Simulation summary

1. gas-phase ion-pair formation e⁻ + SiPhF3 → SiPhF2⁺ + F⁻ + e⁻: r²SCAN-D4//ωB97X-D3(BJ) (remark: not checked against measurements) thermochemical threshold at 0 K 10.69 eV
2. gas-phase dissociative ionization e⁻ + CH2C≡CH → CHCCH⁺ + H + 2 e⁻, parent molecule: propargyl radical: ωB97M-V//ωB97X-D3(BJ) (remark: not checked against measurements) thermochemical threshold at 0 K 13.05 eV
3. gas-phase dissociative ionization e⁻ + Sb(SiMe3)3 → Sb(SiMe3)2 + SiMe3⁺ + 2 e⁻: PBE0-D3(BJ)//ωB97X-D3(BJ) (remark: not checked against measurements) thermochemical threshold at 0 K 8.97 eV
4. the gas-phase dissociative ionization e⁻ + SF4Cl → SF4⁺ + Cl + 2 e⁻: CCSD(T)//ωB97X-D3(BJ) (remark: not checked against measurements) thermochemical threshold at 0 K 11.89 eV